{"formula": "(101) face of α-cristobalite (SiO₂) bearing 4.9 single silanols (≡Si–OH) per square nanometre", "case": "reaction O-Si(OEt)3* + NH2 → O-Si(OEt)2(OCHMe)* + NH3 (hydrogen abstraction by a radical; following O-H* + Si(OEt)4 → O-Si(OEt)3* + EtOH; the grafted Si is bonded to one O of the surface), cell area 1.63 nm²", "xc": "r2SCAN+rVV10", "ΔZPE (adsorbed reactants → transition state) [eV]": -0.06, "change in zero-point energy from the separated reactants to the transition state [eV]": -0.03, "zero-point energy correction to the reaction energy (separated reactants to separated products) [eV]": 0.02}